Calculated properties

Within HSE06, BaLaAlTiO6 [F-43m] is found to have a V/N of 11.7 Å³ per atom.
In the lab, AsRhSe (pyrite-type derivative) shows a density of 8.16 g/cm³ (298 K, X-ray density). Within r2SCAN+rVV10, AsRhSe [Pca21] is found to have a mass per unit volume of 8.09 g/cc, an energy relative to the most stable decomposition products of 11 meV/atom and a crystal binding energy relative to isolated atoms of 4.53 eV per atom.